First-principles data

## pristine (100) surface of TiN, reaction OctSH → C8H17S* + H* (by S-H scission, with the H going to the surface's N; OctSH = 1-octanethiol), 1.78 nm² supercell
r²SCAN+rVV10 results
Bader charge of the reacting Ti atom at the transition state: 1.85 e
Bader charge of the reacting N atom at the transition state: -1.75 e
Bader charge of the reacting S atom at the transition state: -0.43 e
Bader charge of the reacting H atom at the transition state: 0.28 e